Simulation summary

Calculations on Rb<sub>5</sub>YO<sub>4</sub> (Pmmn, #59) with r2SCAN+rVV10 shifted to the HSE06 gap yield an onset of direct absorption at 1 per μm of 4.09 eV, a computed onset above band gap of 0.92 eV, an onset of direct absorption at 10 per μm of 4.60 eV, a direct absorption at 589 nm of 0.00 per μm and an efficiency of an ideal solar cell 0.5 μm thick by direct absorption of 0.3 %.
With r2SCAN shifted to the HSE06 gap, we obtain for Cs<sub>2</sub>RbF<sub>3</sub> (Immm, #71) an onset of direct absorption at 1 per μm of 7.65 eV, a computed onset above band gap of 0.37 eV, an onset of direct absorption at 10 per μm of 8.36 eV, a direct absorption at 589 nm of 0.00 per μm and an efficiency of an ideal solar cell 0.5 μm thick by direct absorption of 0.0 %.
With r2SCAN shifted to the HSE06 gap+SOC, we obtain for SrPb(OH)2Br2 (Cm) an onset of direct absorption at 1 per μm of 3.83 eV, a computed onset above band gap of 0.09 eV, an onset of direct absorption at 10 per μm of 4.25 eV, a direct absorption at 589 nm of 0.00 per μm and an efficiency of an ideal solar cell 0.5 μm thick by direct absorption of 0.2 %.
With r2SCAN shifted to the HSE06 gap, we obtain for Rb<sub>2</sub>Se<sub>3</sub>O<sub>7</sub> (P-1, #2) an onset of direct absorption at 1 per μm of 5.28 eV, a computed onset above band gap of 0.08 eV, an onset of direct absorption at 10 per μm of 5.34 eV, a direct absorption at 589 nm of 0.00 per μm and an efficiency of an ideal solar cell 0.5 μm thick by direct absorption of 0.0 %.